Calculated properties

When ScZrCu2Sn2 in P3m1 is calculated with r2SCAN, the nearest-neighbour bond length d(Cu–Sn) is 2.61 Å, the nearest-neighbour bond length d(Zr–Cu) is 2.79 Å and the nearest-neighbour bond length d(Sc–Cu) is 2.81 Å. When La2CoIr3P4 in P-4m2 is calculated with r2SCAN, the logarithmic volume derivative of the magnetic moment is 1.82 and the bulk modulus under hydrostatic loading is 165 GPa. We ran r2SCAN on AgHg3SbO6 in R-3c and found that its principal EFG component V_zz at the Ag site is -7.51 ×10²¹ V/m², its quadrupole asymmetry parameter for silver is 0.00, its principal EFG component V_zz at the Sb site is -0.161 ×10²¹ V/m², its quadrupole asymmetry parameter for antimony is 0.00, its absolute value of the nuclear quadrupole coupling constant of antimony is 2.11 MHz and its highest nuclear quadrupole resonance frequency of antimony is 0.633 MHz. We ran r2SCAN on K2CuMnS4 in Fddd and found that its m_e* along b is 0.56 m₀, its electron effective mass m_e* along the c direction is 1.3 m₀ and its electron effective mass along the a axis is 3.0 m₀. We ran r2SCAN on Ba2OsH6 in Fm-3m and found that its m*_DOS (electrons) is 6.9 m₀, its N_C (300 K) is 4.6e+20 cm⁻³, its energy of the next conduction band above the lowest one is 0.39 eV, its m_h is 4.6 m₀, its hole density-of-states effective mass is 9.2 m₀ and its effective density of states in the valence band at 300 K is 7e+20 cm⁻³. When LiCuO2 in C2/m is calculated with r2SCAN, the elastic stiffness C44 is 63.6 GPa, the elastic stiffness C55 is 22.4 GPa, the elastic stiffness C66 is 28.7 GPa, the elastic stiffness C15 is -9.2 GPa, the elastic stiffness C25 is 2.9 GPa and the elastic stiffness C35 is -23.1 GPa. We ran r2SCAN on Ca2Rh4SbAs3 in P-4m2 and found that its N(E_F) is 0.49 per eV per atom. We ran r2SCAN on La3Ir2Zn3 in Cmcm and found that its number of 5d electrons per lanthanum atom in filled states is 2.4, its E_F-referenced center of mass of the occupied La 5d partial DOS is -2.27 eV, its number of 4f electrons per lanthanum atom in filled states is 0.2, its E_F-referenced center of mass of the occupied La 4f partial DOS is -1.65 eV, its number of 5d electrons per iridium atom in filled states is 8.3 and its E_F-referenced center of mass of the occupied Ir 5d partial DOS is -2.37 eV. When KGdMnS3 in Cmcm is calculated with r²SCAN+rVV10, the ΔE_hull is 36 meV atom⁻¹, the cohesion energy is 4.76 eV per atom and the crystallographic density D_x is 3.86 g/cm3. We ran r2SCAN on Mn4InAlC2 in P-6m2 and found that its net magnetic moment μ is 0.00 μ_B/atom. We ran r²SCAN+rVV10 on CsLi2Br3 in Immm and found that its shear modulus of elasticity is 9.5 GPa, its Young's modulus (Y) is 24.9 GPa, its lateral contraction ratio ν is 0.30, its crystallographic density D_x is 3.78 g/cm3, its bulk modulus under hydrostatic loading is 20.8 GPa and its Ranganathan–Ostoja-Starzewski anisotropy index is 2.5. We ran r²SCAN+rVV10 on C12H10Mn2N4O10 in P21/c and found that its CB effective mass m_n* within the layers is 20 m₀, its m*_DOS (electrons) is 11 m₀, its N_C (300 K) is 9.1e+20 cm⁻³, its CB1–CB2 separation within the CBM spin channel is 0.00 eV, its hole density-of-states effective mass is 24 m₀ and its effective density of states in the valence band at 300 K is 3e+21 cm⁻³. We ran r²SCAN+rVV10 on Ag5NpCl12 in P-1 and found that its occupied Cl 3p band center relative to the valence band maximum is -2.72 eV. When La2Pd6AlB in R-3m is calculated with r2SCAN, the bare conduction-electron plasma energy E_p is 2.90 eV, the minimum unscreened plasma energy over polarizations is 2.72 eV, the lowest plasmon excitation energy is 9.34 eV, the total solar absorptance of an opaque surface is 46 %, the T_vis of a 10 nm film is 28 % and the hyperbolic window width is 0.00 eV. We ran r2SCAN on La2AgAuGe2 in P-6m2 and found that its number of 5d electrons per lanthanum atom in filled states is 2.0, its E_F-referenced center of mass of the occupied La 5d partial DOS is -2.79 eV, its number of 4f electrons per lanthanum atom in filled states is 0.2, its E_F-referenced center of mass of the occupied La 4f partial DOS is -1.95 eV, its number of 4d electrons per silver atom in filled states is 9.7 and its E_F-referenced center of mass of the occupied Ag 4d partial DOS is -5.55 eV. We ran r2SCAN on Zr2WPt in P4/mmm and found that its Im ε_inter at ħω = 3 eV is 14 and its Im ε_inter at ħω = 5 eV is 14. When Mg9InAl2 in P4/mmm is calculated with r2SCAN (remark: metallic, and in good metals electrons carry most of the heat), the B/G ratio is 1.78, the longitudinal acoustic velocity is 5.71 km s⁻¹, the shear sound velocity is 3.23 km s⁻¹, the mean acoustic wave velocity is 3.60 km s⁻¹, the characteristic Debye temperature Θ is 387 K and the amorphous limit of the lattice thermal conductivity is 0.88 W/(m K). When BaZn9Al4 in I4/mcm is calculated with r2SCAN, the barium 5d density of states at the Fermi energy per eV per barium atom is 0.36, the zinc 3d density of states at the Fermi energy per eV per zinc atom is 0.011 and the aluminum 3p density of states at the Fermi energy per eV per aluminum atom is 0.26. When LiCo2F6 in P42nm is calculated with r²SCAN+U, the ab-plane effective electron mass is 24 m₀. When LiInUBr6 in P-31c is calculated with r²SCAN+U, the principal EFG component V_zz at the Li site is -0.007 ×10²¹ V/m², the quadrupole asymmetry parameter for lithium is 0.00, the absolute value of the nuclear quadrupole coupling constant of lithium is 0.0066 MHz, the highest nuclear quadrupole resonance frequency of lithium is 0.0033 MHz, the principal EFG component V_zz at the In site is -0.95 ×10²¹ V/m² and the quadrupole asymmetry parameter for indium is 0.00. When LaAu2Al in R-3m is calculated with r2SCAN, the nearest-neighbour bond length d(Au–Al) is 2.66 Å and the nearest-neighbour bond length d(La–Au) is 3.19 Å. We ran r²SCAN+rVV10 on Ba6S5F in C2/m and found that its elastic stiffness C46 is 10.6 GPa. When LaAgW2O8 in C2/m is calculated with r2SCAN, the hole effective mass m_h* at 7° from the (100) normal is 1.5 m₀ and the hole effective mass at 7° from the c axis is 30 m₀. When Ru5Rh in Cm is calculated with r2SCAN, the hyperbolic window width is 0.00 eV and the average interband ε₂ between 800 and 2500 nm is 56.